First-principles data

We ran PBEsol on Rb substituting for Cs in CsNO2 (P3121) (1 in 9) (remark: doubtful: the cell isn't fully relaxed) and found that its computed max. energy gap near E$_F$ is 2.316 eV and its computed energy gap between occupied and unoccupied states is 2.316 eV.

When Fr2ZnTe2 (C2/c) is calculated with DD-r2SCANH, the computed max. energy gap near E$_F$ is 3.282 eV and the computed energy gap between occupied and unoccupied states is 3.282 eV.

We ran PBEsol on Pb$_5$Sn$_2$Se$_2$Te$_5$ (No. 8) and found that its computed max. energy gap near E$_F$ is 0.229 eV and its computed energy gap between occupied and unoccupied states is 0.229 eV.

When a neutral Te self-interstitial ($\mathrm{Te_{i}}$) in Cd$_6$SSe$_2$Te$_3$ (No. 25) (supercell size: 24 atoms) is calculated with HSE06, the computed max. energy gap near E$_F$ is 1.261 eV and the computed energy gap between occupied and unoccupied states is 1.261 eV.

When two-layer pseudowollastonite (CaSiO3) (C2/c) is calculated with HSE06, the computed max. energy gap near E$_F$ is 6.522 eV and the computed energy gap between occupied and unoccupied states is 6.522 eV.

We ran r2SCAN+SOC on K$_2$LaYO$_4$ (No. 10) and found that its computed max. energy gap near E$_F$ is 4.005 eV and its computed energy gap between occupied and unoccupied states is 4.005 eV.

We ran HISS on Nb substituting for La ($\mathrm{Nb_{La}}$) in 3R-LaCuO$_2$ (substitution level 1/8) (remark: doubtful: the moment doesn't fit the electron count, so bands are partly filled on this k-mesh) and found that its computed max. energy gap near E$_F$ is 2.352 eV, its computed energy gap between occupied and unoccupied states is 0.000 eV, its net spin magnetic moment per cell is 1 Bohr magnetons and its largest single-site spin moment (m$_{max}$) is 0.601 Bohr magnetons.

We ran r2SCANh on a neutral Ni vacancy in Hf2ZrNi4Sb4 (I-42m) (33-atom cell) and found that its computed max. energy gap near E$_F$ is 0.869 eV and its computed energy gap between occupied and unoccupied states is 0.869 eV.

When Cr substituting for Al ($\mathrm{Cr_{Al}}$) (4-fold site) in mullite-type Bi$_2$Al$_4$O$_9$ (substitution level 1/8) is calculated with HSE06, the computed max. energy gap near E$_F$ is 2.628 eV, the computed energy gap between occupied and unoccupied states is 2.628 eV, the net spin magnetic moment per cell is 3 Bohr magnetons and the largest single-site spin moment (m$_{max}$) is 2.425 Bohr magnetons.

We ran mTASK on a neutral Mg vacancy in MgSe2 (R-3m) (24-atom cell) (remark: doubtful: the cell's symmetry or starting geometry may have kept it from a lower structure) and found that its computed max. energy gap near E$_F$ is 1.000 eV and its computed energy gap between occupied and unoccupied states is 0.000 eV.

We ran PBEsol+D3(BJ) on In$_4$Al$_2$P$_3$As$_3$ (No. 156) and found that its computed max. energy gap near E$_F$ is 0.701 eV and its computed energy gap between occupied and unoccupied states is 0.701 eV.

In experiments on NaCrSe2 (R-3m), the ordered moment is 2.36 μB (for Cr, powder neutron diffraction). We ran HSE06+SOC on NaCrSe2 (P-3m1) and found that its computed max. energy gap near E$_F$ is 1.303 eV, its computed energy gap between occupied and unoccupied states is 1.303 eV, its largest single-site spin moment (m$_{max}$) is 3.175 Bohr magnetons and its largest magnitude of the atomic orbital moment μ$_L$ is 0.013 Bohr magnetons.